Simulation summary

According to r2SCAN+rVV10//rev-vdW-DF2, CH2C(O)CCHCHC* → CHC(O)CCHCHC* + H* on Rh(211) (remark: not checked against measurements; the slab's lower magnetic state isn't used) has a reaction energy relative to isolated adsorbed species, without coadsorbate interactions of -0.12 eV. At the rev-vdW-DF2 on r2SCAN+rVV10 geometries level, the reaction Si-N + H2O → Si-OH + H-N of one molecule with one Si-N bond in Si2N2O (amorphous) (reaction at one 1.87 Å bond selected for a low product state, where the attacked Si has 1 O and 3 N ligands and the departing N binds 3 Si at 89° and 153° to that bond) (remark: the same calculation in r2SCAN+rVV10 missed its lab check on reaction energies; a learned potential made the glass) shows a reaction energy ΔE referenced to the isolated molecule and the bare glass, negative if favorable of -1.60 eV. According to RPBE//rev-vdW-DF2, the reaction of adsorbed cyclo[CCCH2CH2CHCHCH2CH] with adsorbed O to adsorbed cyclo[CCCH2CH2CCHCH2CH] and OH on Ru(0001) (remark: not checked against measurements) has a reaction energy relative to isolated adsorbed species, without coadsorbate interactions of 0.59 eV. At the HSE06-D3(BJ)//r2SCAN+rVV10 with a ωB97M-V cluster correction level, the etch step (*Si)SiH2(OH) + H(g) → *Si• + SiH3(OH)(g) (H• breaking the last Si-Si back bond) on H-terminated Si(111) (one H per surface Si atom) (A_cell = 1.15 nm²) (remark: not checked against measurements) shows a relative energy of the separated products (separated reactants = 0) of -0.91 eV. At the RPBE//rev-vdW-DF2 level, the reaction NH2* → NH* + H* on Si-terminated tetragonal MoSi2(112) precovered with 9.7 N per nm² (1.24 nm² cell) (remark: not checked against measurements; the surface itself rearranges; the layer rearranges into a lower form than its reference; the layer has a lower arrangement that the search missed; may include a further rebuilding of the surface) shows a reaction energy relative to isolated adsorbed species, without coadsorbate interactions of -0.25 eV. At the r2SCAN+rVV10 level, the reaction Mo(NMe2)4 → C8H23MoN4* + H* (by C-H scission, on the surface's metal atoms; Mo(NMe2)4 = tetrakis(dimethylamido)molybdenum) at a full inhibitor layer of aniline (bound by aniline → C6H6N* + ½ H2; 4.5 per nm²), less one molecule per cell, on bare TiN(100) surface (in-plane cell area 1.78 nm²) (remark: not checked against measurements; other bonds change too) shows a reaction energy to the adsorbed products, relative to the separated reactants of 0.34 eV. According to rev-vdW-DF2, the MoO2(NH3)Br(ad) → MoO2(HBr)(NH2)(ad) step on the Mo/N termination of β-Mo2N(001) (remark: this method puts whole depositions too far uphill) has a reaction energy relative to isolated adsorbed species, without coadsorbate interactions of 1.39 eV. At the r2SCAN+rVV10 level, the reaction OH* + CF3COOH → O2CCF3* + H2O (surface group's replacement) on OH-terminated α-Al2O3(0001) with a bridging-OH coverage of 15.3 per nm² (in-plane supercell area 1.37 nm²) (remark: not checked against measurements) shows a reaction energy after desorption of the gaseous product, relative to the separated reactants of -0.31 eV. According to r2SCAN+rVV10//rev-vdW-DF2, the reaction Me-amd* → CH3CNCH3* + CH3N* on Al-terminated RuAl(100) (Me-amd: N,N'-dimethylacetamidinate) (remark: not checked against measurements) has a reaction energy relative to isolated adsorbed species, without coadsorbate interactions of 0.95 eV. According to optB88-vdW//rev-vdW-DF2, O* + NH3* → OH* + NH2* on Si-terminated NiSi2(111) (remark: not checked against measurements) has a reaction energy relative to isolated adsorbed species, without coadsorbate interactions of -1.05 eV. At the optB88-vdW//rev-vdW-DF2 level, the reaction cyclo[C(CH2CH3)CH2CH2CHCH]* → EtCpH* + H* on Ru/Si-terminated CsCl-type RuSi(110) (EtCpH: 1-ethylcyclopentadiene) (remark: not checked against measurements) shows a reaction energy relative to isolated adsorbed species, without coadsorbate interactions of 0.06 eV. At the r2SCAN+rVV10 level, the reaction MoCl5 → MoCl4* + Cl* at a full inhibitor layer of 1-octanethiol (bound by OctSH → C8H17S* + ½ H2; 5.9 per nm²), less one molecule per cell, on clean (110) surface of molybdenum (in-plane cell area 1.54 nm²) (remark: not checked against measurements; the inhibitors move aside, over an unknown barrier; the reference layer relaxed to a lower form) shows a reaction energy to the adsorbed products, relative to the separated reactants of -3.18 eV. According to RPBE//rev-vdW-DF2, the reaction CH4* → CH3* + H* on Si-terminated CoSi2(111) (remark: not checked against measurements) has a reaction energy relative to isolated adsorbed species, without coadsorbate interactions of 0.15 eV. At the optB88-vdW//rev-vdW-DF2 level, the reaction NHN* → N2* + H* on Hf/N-terminated HfN(100) (remark: not checked against measurements; the program warned about an electronic state) shows a reaction energy relative to isolated adsorbed species, without coadsorbate interactions of -0.29 eV. According to rev-vdW-DF2, the formation of dmap* and BH2* from BH2OCH(CH2N(CH3)2)(CH3)* on the (111) surface of copper (dmap: 1-dimethylamino-2-propoxide) (remark: not checked against measurements) has a reaction energy relative to isolated adsorbed species, without coadsorbate interactions of 0.85 eV. At the RPBE//r2SCAN+rVV10 level, the reaction O-H* + O-Hf(NMe2)3* → (O)2Hf(NMe2)2* + HNMe2 (later ligand exchange; following O-H* + Hf(NMe2)4 → O-Hf(NMe2)3* + HNMe2; the grafted Hf is bonded to one O and one OH of the surface) on a-InGaZnO4 with 6.9 OH/nm² (in-plane supercell area 1.16 nm²) (remark: not checked against measurements; may be largely strain; one patch of a glass that a learned potential made; other bonds change too) shows a reaction energy ΔE_r to the isolated products of -0.73 eV, a surface reaction energy excluding product desorption of -0.94 eV and a desorption energy E_des (gaseous product) of 0.20 eV. At the r2SCAN+rVV10//rev-vdW-DF2 level, H* + NbI5* → HI* + NbI4* on Si-terminated NbSi2(10-12) (remark: this method puts whole depositions too far uphill; the surface itself rearranges) shows a reaction energy relative to isolated adsorbed species, without coadsorbate interactions of 0.08 eV. At the rev-vdW-DF2//r2SCAN+rVV10 level, the reaction [CH3O3S]* + Hf(NMe2)4 → NMe2* + [CH3O3S]Hf(NMe2)3 (Hf(NMe2)4 = tetrakis(dimethylamido)hafnium) at a full inhibitor layer of methanesulfonic acid (bound by MeSO3H + OH* → CH3SO3* + H2O; 3.4 per nm²), less one molecule per cell, on a-SiO2 (4.1 OH/nm²) (in-plane cell area 1.45 nm²) (remark: not checked against measurements; one patch of a glass that a learned potential made; the slab has a lower form) shows a reaction energy to the adsorbed products, relative to the separated reactants of -0.98 eV. According to PBE0-D3(BJ) on r2SCAN+rVV10 geometries, the reaction Y-O + H2O → Y-OH + H-O of one molecule with one Y-O bond in Y2Si2O7 (amorphous) (a single bond of length 2.32 Å selected for low TS energy, target Y bound to 8 O, departing O bound to 1 Si plus 2 Y at 100° and 163° from the bond) (remark: the same calculation in r2SCAN+rVV10 missed its lab check on reaction energies; a learned potential made the glass; other bonds change too; the search is unsure in glasses with a metal; the attacked bond doesn't fully break) has a reaction energy ΔE referenced to the isolated molecule and the bare glass, negative if favorable of -1.53 eV. According to r2SCAN+rVV10//rev-vdW-DF2, the reaction CHCC(C)CHCHC* → CHCCCHCHC* + C* on Ir(211) (remark: not checked against measurements) has a reaction energy relative to isolated adsorbed species, without coadsorbate interactions of -0.42 eV. According to r2SCAN+rVV10, the reaction N-H* + Ru(acac)3 → N-Ru(acac)2* + Hacac (Ru(acac)3 = tris(acetylacetonato)ruthenium) on amorphous Si3N4 with surface densities of 4.3 NH2 and 4.3 NH per nm² (in-plane cell area 2.33 nm²) (remark: not checked against measurements; its edge-sharing tetrahedra may be unusually reactive; one patch of a glass that a learned potential made; the slab has a lower form) has a reaction energy to the adsorbed products, relative to the separated reactants of -0.03 eV, an overall energy change of reaction from isolated reactants to isolated products of 0.85 eV, an overall energy change from isolated reactants to isolated products (with annealing of the surface) of 0.00 eV and a desorption energy E_des of the gas-phase product of 0.88 eV. According to RPBE//rev-vdW-DF2, the NH3* + I* → NH2* + HI* step on the (111) surface of Ni (remark: not checked against measurements) has a reaction energy relative to isolated adsorbed species, without coadsorbate interactions of 2.11 eV. At the optB88-vdW//rev-vdW-DF2 level, H2O(ads) → OH(ads) + H(ads) on CoSi(100) with mixed Co/Si termination (remark: not checked against measurements) shows a reaction energy relative to isolated adsorbed species, without coadsorbate interactions of -0.42 eV. According to RPBE//rev-vdW-DF2, the conversion of Si2H6* + F* into SiH3SiH2* + HF* on the Si-terminated IrSi(011) slab (bulk cell with b < a < c) (remark: not checked against measurements; an adsorbate has partly split) has a reaction energy relative to isolated adsorbed species, without coadsorbate interactions of -0.29 eV. At the rev-vdW-DF2 level, the reaction AlH(CH3)2* → Al(CH3)2* + H* on Al-terminated θ-CuAl2(001) precovered with 6.8 CH3 per nm² (slab cell with a surface area of 1.46 nm²) (remark: this method puts whole depositions too far uphill; the surface itself rearranges; the layer rearranges into a higher form than its reference, and a lower one may exist) shows a reaction energy relative to isolated adsorbed species, without coadsorbate interactions of 0.30 eV. According to optB88-vdW//rev-vdW-DF2, the dissociation step C2H5(a) → CH3(a) + CH2(a) on the Si-terminated C49-TiSi2(021) slab (bulk cell with a < c < b) (remark: not checked against measurements) has a reaction energy relative to isolated adsorbed species, without coadsorbate interactions of -0.05 eV. According to optB88-vdW//rev-vdW-DF2, the reaction CH3C(CH3)CH3* → CH3C(CH2)CH3* + H* on N-terminated ε-TaN(10-11) (remark: not checked against measurements) has a reaction energy relative to isolated adsorbed species, without coadsorbate interactions of -1.13 eV. At the rev-vdW-DF2 level, the reaction Ta(CH3)3Cl* + AlH(CH3)2Cl* → Ta(CH3)4Cl* + AlH(CH3)Cl* on Al-terminated Al3Ta(110) (remark: this method puts whole depositions too far uphill) shows a reaction energy relative to isolated adsorbed species, without coadsorbate interactions of 0.49 eV. At the optB88-vdW//r2SCAN+rVV10 level, the reaction RuCp2 → C10H9Ru* + H* (by C-H scission; RuCp2 = bis(cyclopentadienyl)ruthenium) on bare NiAl(110) surface (in-plane cell area 0.92 nm²) (remark: not checked against measurements) shows a reaction energy with the products still adsorbed and the surface annealed, referenced to the separated reactants of -0.40 eV. According to optB88-vdW//rev-vdW-DF2, the Langmuir–Hinshelwood reaction Al(CH3)3* + Ti(N(CH3)2)2Cl2* → Al(CH3)3Cl* + Ti(N(CH3)2)2Cl* on the Al-terminated (110) facet of γ-phase TiAl (remark: this method puts whole depositions too far uphill) has a reaction energy relative to isolated adsorbed species, without coadsorbate interactions of 0.36 eV. According to RPBE//rev-vdW-DF2, the dissociation of adsorbed AlH2(N(CH3)2) into adsorbed AlH2 and adsorbed N(CH3)2 on Al-terminated Al3Ti(110) (remark: this method puts whole depositions too far uphill) has a reaction energy relative to isolated adsorbed species, without coadsorbate interactions of 0.27 eV. According to rev-vdW-DF2, the surface reaction SiI2N(C(CH3)(NCH3))(CH3)(ads) → SiIN(C(CH3)(NCH3))(CH3)(ads) + I(ads) on δ-Ni2Si(100) (Ni termination, b < a < c setting) (remark: not checked against measurements; an adsorbate has partly split) has a reaction energy relative to isolated adsorbed species, without coadsorbate interactions of -1.05 eV.